Computed values

| Crystal | Space group | Case | Method | Remark | Result | experimental value |
|---|---|---|---|---|---|---|
| In₄PSb₃ | R3m, #160 | -3% biaxial strain in the (0001) plane | r²SCAN | - | lowest optical-branch frequency at the BZ center (negative for an imaginary mode) 28.68 1/cm | - |
| CsInRuH₆ | P312, #149 | - | LDA | without LO-TO splitting | ω_max(Γ) 1985 1/cm | - |
| Y2PdZnO6 | R-3 | - | GGA-PBEsol | - | direction-averaged hole mass mh (harmonic mean) 1.605 m0; polycrystalline shear modulus in the Voigt-Reuss-Hill approximation 41.93 GPa; Young's modulus (Voigt–Reuss–Hill average) 112.5 GPa; c11 255.1 GPa; c12 152.2 GPa | - |
| CaRu₂GeAs | I4mm, #107 | - | PET-OMat-S (machine-learned potential) | - | bulk elastic modulus 103 GPa | - |
| α-AlF₃ | - | - | OFR2 | - | formation energy -3.52 eV atom⁻¹ | formation enthalpy = -356.3 kcal/mol (298 K) |
| BaFeO₃ | Pm3̄m, #221 | -2.25% biaxial strain in the (001) plane, other dimensions held | r²SCAN | - | lowest optical-branch frequency at the BZ center (negative for an imaginary mode) 142.8 1/cm | - |
| Ir₃Ga₂Al | P4/mmm, #123 | +0.75% biaxial strain in the (001) plane | r²SCAN | without LO-TO splitting | ω_max(Γ) 367 1/cm | - |
| Zr₄AgAl₃ | I4/mmm, #139 | - | r²SCAN | - | D_calc 5.948 g/cm3; mean nearest-neighbor separation 2.984 angstrom; lattice parameter along the a axis 4.294 angstrom; lattice constant c 16.77 angstrom; mean distance d_avg of the 8 nearest atoms from the Zr site 3.001 angstrom | - |
| Na₂Al₂S₃Se | C2, #5 | - | GGA-PBEsol | - | lowest optical-branch frequency at the BZ center (negative for an imaginary mode) 78.17 1/cm; average ε∞ 4.343; n∞ (orientational average) 2.084 | - |
| CSe₂ | Cmce, #64 | - | LDA | doubtful: it relaxed to a cell whose proportions differ from the given one's by over 8% | lowest optical-branch frequency at the BZ center (negative for an imaginary mode) 38.50 1/cm | - |
| Mg₂Zn₃ | R3̄m, #166 | - | r²SCAN | - | calculated electronic band gap 0.00 eV | - |
| Sr₂Ag₄Ga₂SnSi | C2, #5 | - | MACE-MPA-0 (machine-learned potential) | doubtful: the cell and its end members may not have kept one structure | mixing energy relative to SrAg₂GaSn and SrAg₂GaSi in the Imm2 structure -2.402 meV per atom | - |
| Zr₃N₄ | Fd3̄m, #227 | - | evGW@r²SCAN | - | calculated electronic band gap 1.18 eV | Zr3N4 (cubic Th3P4 type, I-43d): band gap = 1.6 eV (direct; spectroscopy combined with theory, soft X-ray spectroscopy) |
| CdHfO₃ | Cmcm, #63 | - | LAK | doubtful: it includes the strain energy of another functional's geometry | formation energy -2.83 eV atom⁻¹ | - |
| BaSr₃Ni₄Si₄ | I4mm, #107 | +0.75% biaxial strain in the (100) plane | optPBE-vdW | - | volume 24.6 Å³ per atom | - |
| PtCd₂ | Fm3̄m, #225 | - | LDA | - | volume 20.6 Å³ per atom | - |
| Sn₃S₂Se₄ | P3m1, #156 | -1% uniaxial strain along [0001] | rVV10 | - | lowest optical-branch frequency at the BZ center (negative for an imaginary mode) 22.44 1/cm | - |
| Al₃GaSe₈ | P1, #1 | - | r²SCAN+D4 | - | electron band mass 0.33 m0 | - |
| YNiNS | R-3m | - | optB86b-vdW | - | DOS near EF (about ±0.2 eV) 0.562 states/eV per atom | - |
| BaAg5 | F-43m | - | r²SCAN | - | lowest optical-branch frequency at the BZ center (negative for an imaginary mode) 41.64 1/cm | - |
| BeCdSe₂ | Cm, #8 | -1.5% biaxial strain in the (010) plane | HSE06 | - | calculated electronic band gap 2.66 eV | - |
| WPtCu | P6̄m2, #187 | - | HSE06 | - | DOS near EF (about ±0.2 eV) 0.308 states/eV per atom; avg. Fermi velocity vF 6.401 10⁵ m/s; polycrystalline shear modulus in the Voigt-Reuss-Hill approximation 115.2 GPa; Young's modulus (Voigt–Reuss–Hill average) 303.2 GPa; c11 466.2 GPa; c12 215.9 GPa | - |
| HgAl₂SeTe₃ | P1, #1 | - | HSE06 | - | volume 31.2 Å³ per atom | - |
| SnGe | P-6m2 | -0.75% uniaxial strain along [0001] | r²SCAN | - | DOS near EF (about ±0.2 eV) 0.029 states/eV per atom; E(ε) − E(0) 0.624 meV per atom; σ (uniaxial, tension positive) -0.911 GPa | - |